r2SCAN predicts that RbNaTcF6 (space group P-31c) has a distance to the next valence band of its spin of 0.00 eV and a distance to the valence top of the other spin of 2.82 eV.
r2SCAN gives Li3Sc2NpS6 (space group C2/m) a distance to the next valence band of its spin of 0.03 eV.
r²SCAN+U+rVV10 gives TiAtCl2 (space group Amm2) a distance to the next valence band of its spin of 0.00 eV.
r2SCAN predicts that In7IrVO8 (space group F-43m) has a distance to the next valence band of its spin of 1.11 eV.
r²SCAN+U+rVV10 gives Fr2VI5 (space group Fmm2) a distance to the next valence band of its spin of 0.03 eV.
r2SCAN predicts that YBiIrO6 (space group P-31c) has a distance to the next valence band of its spin of 0.57 eV.
r²SCAN+U gives TlCo2PaO6 (space group Cmcm) a distance to the next valence band of its spin of 0.00 eV.
r²SCAN+U predicts that FeSc2PuO8 (space group Cmmm) has a distance to the next valence band of its spin of 0.01 eV.
r2SCAN gives LiGdNiSn (space group F-43m) a distance to the next valence band of its spin of 0.13 eV.
r2SCAN gives Sr3FeN3 (space group Cmcm) a distance to the next valence band of its spin of 0.06 eV.
r²SCAN+U gives CaMgMnO4F (space group C2/c) a distance to the next valence band of its spin of 0.13 eV.
r2SCAN gives PbPu2O6 (space group C2/m) a distance to the next valence band of its spin of 0.04 eV.
r²SCAN+U gives Na2CoAuO4 (space group Amm2) a distance to the next valence band of its spin of 0.03 eV.
r²SCAN+U predicts that Co2P3O10 (space group P2_1/m) has a distance to the next valence band of its spin of 0.00 eV.
r²SCAN+U gives PrUO4 (space group R-3m) a distance to the next valence band of its spin of 1.52 eV.
r²SCAN+rVV10 gives K3BiPu2Te6 (space group C2/m) a distance to the next valence band of its spin of 0.04 eV.
r2SCAN predicts that BaPdPtO6 (space group P312) has a distance to the next valence band of its spin of 0.01 eV.
r²SCAN+U+rVV10 gives AgMn2Cl8 (space group P-1) a distance to the next valence band of its spin of 0.09 eV.
r2SCAN predicts that LiCu2BP2O8(OH)2 (space group P2_12_12_1) has a distance to the next valence band of its spin of 0.00 eV.
r2SCAN gives Li7OsO6 (space group P1) a distance to the next valence band of its spin of 0.03 eV.
r²SCAN+U+rVV10 gives InTiVCl6 (space group C2/c) a distance to the next valence band of its spin of 0.00 eV.
r²SCAN+U gives Sr6AlMo3O14 (space group C2) a distance to the next valence band of its spin of 0.00 eV.
r²SCAN+rVV10 gives Rb2Mn3Se4 (space group Ibam) a distance to the next valence band of its spin of 0.02 eV.
r²SCAN+U+rVV10 gives Fe3Br8 (space group C2/m) a distance to the next valence band of its spin of 0.07 eV.
r2SCAN predicts that KCrSnS4 (space group Pm) has a distance to the next valence band of its spin of 0.00 eV.
r²SCAN+rVV10 predicts that Cs7Co4Se8 (space group C2/c) has a distance to the next valence band of its spin of 0.14 eV.
r²SCAN+U predicts that Ra2UZrO6 (space group Fm-3m) has a distance to the next valence band of its spin of 0.40 eV.
r²SCAN+U predicts that BaZnCrF7 (space group P2_1/c) has a distance to the next valence band of its spin of 0.00 eV and a distance to the valence top of the other spin of 1.04 eV.
r²SCAN+U+rVV10 predicts that Tl2Mn3Br8 (space group C2/m) has a distance to the next valence band of its spin of 0.01 eV.
r2SCAN gives Gd2W2O9 (space group Pbcn) a distance to the next valence band of its spin of 0.00 eV.
r2SCAN predicts that Pb2HgNpO8 (space group Cmmm) has a distance to the next valence band of its spin of 0.00 eV.
r²SCAN+rVV10 predicts that AgBiNpS4 (space group Imma) has a distance to the next valence band of its spin of 0.30 eV.